formula  space group  functional  bulk modulus K [GPa]
CuIr2Os7  P-6m2  GGA-PBE  343